DFT results

Task: estimate the HSE06 on r2SCAN geometries result for an In atom (bonded to 5 O; 3.20 Å from the defect) at an O vacancy (charge 0; the missing O was bonded to 2 Ga and 1 Zn; nearest metals In at 2.1 Å, Zn at 2.1 Å, Ga at 2.2 Å, Ga at 2.9 Å and In at 3.2 Å) in InGaZnO4 in the amorphous state (remark: such values missed their lab check, which had only other elements; a learned potential made the glass).
Answer: ¹¹⁵In quadrupolar coupling constant C_Q 165 MHz